DFT results

formula & functional & remark & result \\
\hline
substitutional Cr on the Mo site next to S vacancy in freestanding 2H-MoS$_{2}$ monolayer & rev-vdW-DF2 & its spin or shape changed in this method; a lower bound, as the guest's own compounds aren't counted; not checked against measurements & neutral defect formation energy (Mo-rich, Cr from bcc Cr) 2.17 eV; neutral defect formation energy (S-rich, Cr from bcc Cr) 0.83 eV \\
Se-site vacancy in a freestanding two-dimensional InSe monolayer & HSE06 hybrid DFT & not checked against measurements & neutral defect formation energy relative to bulk Se 2.51 eV; formation energy of the neutral defect under In-rich conditions 1.22 eV; formation energy of the neutral defect under Se-rich conditions 2.51 eV \\